First-principles data

[ωB97X-D3(BJ)] gas-phase silylation reaction Al(CH3)2Cl + SiHCl3 → Al(SiCl3)(CH3)Cl + CH4: Al-Si distance (new bond in the first product) = 2.43 Å, Al-Si Mayer bond order (new bond in the first product) = 0.83, Hirshfeld charge on the Al in the first product = 0.49 e, H-C distance (new bond in the second product) = 1.10 Å, H-C Mayer bond order (new bond in the second product) = 1.00
[ωB97X-D3(BJ)] gas-phase silylation reaction Al(C2H5)3 + Si2H6 → Al(C2H5)2(SiH3) + SiH3CH2CH3: Al-Si distance (new bond in the first product) = 2.45 Å, Al-Si Mayer bond order (new bond in the first product) = 0.93, Hirshfeld charge on the Al in the first product = 0.49 e, Si-C distance (new bond in the second product) = 1.87 Å, Si-C Mayer bond order (new bond in the second product) = 1.06, Hirshfeld charge on the Si in the second product = 0.30 e